According to LAK, the Sn2GeSi(010) surface in No. 11 (8.6 Å film with H-terminated surfaces) (remark: doubtful: it includes the strain energy of another functional's geometry) has an excess energy per unit surface area vs. the bulk and free H2 molecules of 0.282 J/m².